DFT results

Task: estimate the r2SCAN meta-GGA result for ZnCu$_{4}$Hf [F$\bar{4}$3m, cubic] (uniaxial strain ∥ [110]: -1%).
Answer: crystallographic density D$_{x}$ 10.36 g/cm3, nearest-neighbor distance averaged over all atoms 2.538 Å, shortest bond length from Hf to its first coordination sphere 2.822 Å, longest center-to-vertex distance in the Hf coordination polyhedron 2.966 Å and ⟨ε$_{⊥}$⟩ 0.286 %

Task: estimate the r2SCAN meta-GGA result for ordered BaZr$_{0.75}$Ti$_{0.25}$O$_{3}$ [P4/mmm, tetragonal] (8 GPa).
Answer: volumetric strain -4.276 %

Task: estimate the GGA-PBEsol result for honeycomb layered Na$_{3}$SbCo$_{2}$O$_{6}$ (120° magnetic spiral).
Answer: magnetic moment 0.0 μ_B/atom

As measured, unstrained SiO2 (hexagonal, P3121) has a band gap of 8.9 eV (direct).
Q: What does HSE06 hybrid DFT give for beta-cristobalite silicon dioxide [I$\bar{4}$2d, tetragonal] (-2.4% equibiaxial strain in (100))?
A: The calculated VBM–CBM gap is 7.8 eV.

Task: estimate the r2SCAN meta-GGA result for Sn$_{2}$GePb$_{5}$ [Imm2, orthorhombic].
Answer: calculated VBM–CBM gap 0.0 eV

Q: What does r2SCAN+rVV10 give for GaHgZnV [Amm2, orthorhombic]?
A: The DOS near E$_{F}$ (about ±0.4 eV) is 0.451 states/eV per atom.

Q: What does PET-OMat-S (machine-learned potential) give for ZnNi$_{2}$Y [Pmma, orthorhombic]?
A: The cell volume per atom is 16 Å3/atom.

Q: What does GGA-PBEsol give for PdCo$_{4}$Sc$_{5}$ [P4/mmm, tetragonal] (-1% equibiaxial strain in (001)) (remark: doubtful)?
A: The strain energy per atom is 2.029 meV per atom.

Task: estimate the PET-OMat-S+D3(BJ) (machine-learned potential) result for HfCdTlKS$_{4}$ [I222, orthorhombic].
Answer: lowest q = 0 optical phonon frequency ν$_{opt}$ (minus sign if imaginary) 25.53 cm-1

Q: What does r2SCAN meta-GGA give for Ga$_{2}$Co$_{3}$Mn [P$\bar{3}$m1, trigonal] (uniaxial strain ∥ [1$\bar{1}$00]: +2.4%)?
A: The calculated VBM–CBM gap is 0.0 eV.

Q: What does r2SCAN+D3(BJ) give for NbPtS4 [P2/m]?
A: The ΔH$_{f}$ is -0.7 eV atom⁻¹.

Task: estimate the HSE06 hybrid DFT result for VMo$_{3}$Se$_{8}$ [Pmm2, orthorhombic].
Answer: calculated VBM–CBM gap 0.0 eV